| formula | system | theory | remark | initial-state Zn 1s binding-energy shift (relative to its element's mean in the defect-free film) [eV] | initial-state Zn 1s binding-energy shift (relative to the same atom without the defect) [eV] |
|---|---|---|---|---|---|
| amorphous InGaZnO_x (In/Ga/Zn molar ratio 5/1/3) | Zn atom (bonded to 5 O; 3.70 Å from the defect) at interstitial H (charge +1; as a hydroxyl; nearest metals In at 2.5 Å, Ga at 2.5 Å, Zn at 2.9 Å, In at 2.9 Å and In at 3.1 Å) | DFT (r2SCAN) | not checked against measurements; a learned potential made the glass; includes a lasting rearrangement of the glass; without the cell's charged background, about 0.2 eV higher per unit of positive charge; with the core hole its sign may differ | 0.03 | 0.07 |
| non-crystalline Ga-Zn oxide of metal composition Ga:Zn = 1:2 | Zn atom (bonded to 4 O; 3.78 Å from the defect) at an O vacancy holding one H (charge +1; as H on metal; the missing O was bonded to 1 Ga and 3 Zn; nearest metals Ga at 1.8 Å, Zn at 2.0 Å, Zn at 2.3 Å, Zn at 3.1 Å and Ga at 3.4 Å) | DFT (r2SCAN) | not checked against measurements; a learned potential made the glass; includes a lasting rearrangement of the glass; without the cell's charged background, about 0.2 eV higher per unit of positive charge; with the core hole its sign may differ | -0.21 | -0.26 |
| amorphous In-Zn oxide (In:Zn = 5:1) | Zn atom (bonded to 5 O; 2.66 Å from the defect) at interstitial H (charge +1; as a hydroxyl; nearest metals Zn at 2.4 Å, In at 2.6 Å, Zn at 2.7 Å, In at 2.7 Å and In at 2.8 Å) | DFT (r2SCAN) | not checked against measurements; a learned potential made the glass; without the cell's charged background, about 0.2 eV higher per unit of positive charge; with the core hole its sign may differ | 0.01 | 0.20 |
| amorphous InGaZnO_x (In/Ga/Zn molar ratio 2/1/3) | Zn atom (bonded to 4 O; 2.24 Å from the defect) at an O vacancy (charge +2; the missing O was bonded to 1 Ga and 3 Zn; nearest metals Zn at 2.2 Å, Ga at 2.2 Å, Zn at 2.2 Å, Zn at 2.6 Å and Ga at 3.2 Å) | DFT (r2SCAN) | not checked against measurements; a learned potential made the glass; includes a lasting rearrangement of the glass; without the cell's charged background, about 0.2 eV higher per unit of positive charge; with the core hole its sign may differ | 0.43 | 0.50 |
| amorphous InGaZnO_x (In/Ga/Zn molar ratio 10/1/1) | Zn atom (bonded to 4 O; 3.60 Å from the defect) at an O vacancy holding one H (charge -1; as H on metal; the missing O was bonded to 4 In; nearest metals In at 2.0 Å, In at 2.5 Å, In at 2.5 Å, Ga at 2.7 Å and In at 3.2 Å) | DFT (r2SCAN) | not checked against measurements; a learned potential made the glass; it may ionize in a larger cell; metals trap two of the electrons, and in HSE06 such forms are almost never as stable as charge +1; includes a lasting rearrangement of the glass; without the cell's charged background, about 0.2 eV higher per unit of positive charge; with the core hole its sign may differ | 0.31 | -0.09 |
| non-crystalline Ga-Zn oxide of metal composition Ga:Zn = 1:5 | Zn atom (bonded to 4 O; 3.36 Å from the defect) at an O vacancy (charge 0; the missing O was bonded to 1 Ga and 3 Zn; nearest metals Zn at 1.5 Å, Zn at 1.6 Å, Zn at 1.6 Å, Ga at 2.6 Å and Zn at 3.2 Å) | DFT (r2SCAN) | not checked against measurements; a learned potential made the glass; with the core hole its sign may differ | -0.20 | -0.18 |
| amorphous In-Zn oxide (In:Zn = 1:5) | Zn atom (bonded to 4 O; 1.98 Å from the defect) at an O vacancy with one H 4.0 Å away (charge -1; as H on metal; the missing O was bonded to 4 Zn; the metals nearest to the vacant site are In at 1.9 Å, Zn at 2.0 Å, Zn at 2.0 Å, Zn at 2.0 Å and In at 3.2 Å) | DFT (r2SCAN) | not checked against measurements; a learned potential made the glass; it may ionize in a larger cell; metals trap two of the electrons, and in HSE06 such forms are almost never as stable as charge +1; without the cell's charged background, about 0.2 eV higher per unit of positive charge; with the core hole its sign may differ | -0.02 | 0.23 |
| amorphous InGaZnO_x (In/Ga/Zn molar ratio 1/3/6) | Zn atom (bonded to 4 O; 3.77 Å from the defect) at an O vacancy holding one H (charge +1; as H on metal; the missing O was bonded to 1 Ga and 2 Zn; nearest metals Zn at 1.8 Å, Ga at 1.8 Å, Ga at 2.8 Å, Zn at 2.9 Å and Zn at 3.4 Å) | DFT (r2SCAN) | not checked against measurements; a learned potential made the glass; without the cell's charged background, about 0.2 eV higher per unit of positive charge; with the core hole its sign may differ | 0.01 | 0.05 |
| non-crystalline In-Zn oxide of metal composition In:Zn = 1:1 | Zn atom (bonded to 4 O; 2.60 Å from the defect) at an O vacancy with one H 4.2 Å away (charge +1; as H on metal; the missing O was bonded to 3 In and 1 Zn; the metals nearest to the vacant site are In at 2.0 Å, In at 2.3 Å, In at 2.5 Å, Zn at 2.6 Å and Zn at 2.6 Å) | DFT (r2SCAN) | not checked against measurements; a learned potential made the glass; without the cell's charged background, about 0.2 eV higher per unit of positive charge; with the core hole its sign may differ | 0.02 | -0.15 |
| amorphous In-Zn oxide (In:Zn = 1:2) | Zn atom (bonded to 4 O; 3.19 Å from the defect) at an O vacancy (charge +2; the missing O was bonded to 2 In and 1 Zn; nearest metals In at 2.1 Å, Zn at 2.2 Å, In at 2.3 Å, Zn at 2.6 Å and Zn at 3.2 Å) | DFT (r2SCAN) | not checked against measurements; a learned potential made the glass; without the cell's charged background, about 0.2 eV higher per unit of positive charge; with the core hole its sign may differ | 0.46 | 0.38 |
| non-crystalline In-Zn oxide of metal composition In:Zn = 2:1 | Zn atom (bonded to 4 O; to 5 O without the defect; 3.30 Å from the defect) at interstitial H (charge -1; as H on metal; nearest metals In at 1.9 Å, In at 2.0 Å, In at 2.2 Å, In at 3.0 Å and Zn at 3.3 Å) | DFT (r2SCAN) | not checked against measurements; a learned potential made the glass; usually not the lowest form at this charge; includes a lasting rearrangement of the glass; without the cell's charged background, about 0.2 eV higher per unit of positive charge; with the core hole its sign may differ | 0.24 | 0.15 |
| amorphous InGaZnO_x (In/Ga/Zn molar ratio 1/1/2) | Zn atom (bonded to 3 O; to 4 O without the defect; 2.17 Å from the defect) at an O vacancy holding one H (charge +1; as H on metal; the missing O was bonded to 1 Ga and 3 Zn; nearest metals Zn at 1.8 Å, Zn at 1.8 Å, Zn at 2.2 Å, Ga at 2.7 Å and Zn at 3.3 Å) | DFT (r2SCAN) | not checked against measurements; a learned potential made the glass; without the cell's charged background, about 0.2 eV higher per unit of positive charge; with the core hole its sign may differ | 0.83 | 0.73 |